rhombohedral NiPd (space group R-3m, #166), with the lattice vectors of NiCu | GGA-PBEsol (remark: doubtful) | c-axis unscreened plasma energy 7.626 eV
gamma′-trinickel aluminide (space group Pm-3m, #221), external pressure of 8 GPa | GGA-PBE | net magnetization 0.16 μB/atom [observed: Ni3Al (Pm-3m) at ambient pressure: saturation moment per atom 0.0563 μB (magnetization measurement)]
orthorhombic Pd5NiGe3 (space group Amm2, #38) | r²SCAN | volume per atom 14.6 A^3/atom
hexagonal ordered GaTe0.5Se0.5 (space group P-6m2, #187), P-6m2 chemical order, 5% hetero-pairs | SCAN | harmonic mean of the directional hole effective masses 0.181 m_0